Computed values

DFT-HSE06 predicts that a neutral La vacancy defect (v_La) in As3HfLaZn in P2_1/m, No. 11 (24-atom supercell, referenced to the pure elements) (remark: doubtful: it includes the strain energy of another functional's geometry) has a formation energy of 6.03 eV.

DFT (LDA) predicts that GeSeTe in P3m1 has a formation energy of -0.05 eV per atom.

MS-PBEl gives the (10-11) surface of Pt2Ag3 in R-3m (7.2 Å film) a work function of 4.65 eV.

MACE-MPA-0+D3(BJ) (machine-learned potential) gives AlLaO8Ta2 in Cm, No. 8 a bulk modulus of 102 GPa.

optB88-vdW gives a neutral Se vacancy defect (v_Se) (site 1 of 4) in Pt3Se8Sn in P-3m1, No. 164 (36-atom supercell, referenced to the pure elements) (remark: doubtful: it includes the strain energy of another functional's geometry) a formation energy of 1.76 eV.

rVV10 gives Cl on the F site (Cl_F) (site 4 of 6) in BaBi2F12 in P-1, No. 2 (1 out of 24) a substitution energy of 1.60 eV.

TM gives the CN4Sc5 (001) surface in I4/m, No. 87 (9.0-Å-thick slab) (remark: doubtful: it includes the strain energy of another functional's geometry) a surface energy of 1.52 J/m².

DFT-r2SCAN predicts that Ta2VPd9 in P4/mmm (remark: not the ground state) has a density of states within about 0.4 eV of the Fermi level of 0.708 states/eV per atom, a spin polarisation near the Fermi level of 40.05 % and a largest spin moment on one atom of 2.314 μB.

HISS gives Zr on the Tm site (Zr_Tm) in NaS2Tm in R-3m, No. 166 (25% Zr doping) a density of states within about 0.4 eV of the Fermi level of 0.178 states/eV per atom, a spin polarisation near the Fermi level of -89.47 %, a net spin moment of the cell of 5 μB and a largest spin moment on one atom of 1.956 μB.

DFT-PBEsol gives Cu5Rh3 in R-3m, No. 166 a density of states within about 0.4 eV of the Fermi level of 0.915 states/eV per atom.

DFT-r2SCAN gives a (001) slab of BiTiZn (approximately 14 Å in thickness, {001}-oriented with respect to the parent tetragonal axes) a density of states within about 0.2 eV of the Fermi level of 0.578 states/eV per atom.

MS-B86bl gives Ba3Fe2O9Sr in P-3m1, No. 164 (remark: not the ground state) a calculated widest gap near the Fermi level of 0.574 eV and a calculated gap between filled and empty levels of 0.574 eV.